Calculated properties

H in-diffusion at hexagonal MoSi$_2$(10$\bar{1}$1) with Si termination, 1.4 H atoms/nm², from its most stable site up to 2.15 Å deep to that 2.15 to 4.3 Å deep
functional: r2SCAN+rVV10 on rescaled rev-vdW-DF2 geometries
remark: not checked against measurements; not the effective barrier, as the route passes a lower minimum that would trap the atom
transition-state energy relative to the initial state, excluding zero-point energy: 0.50 eV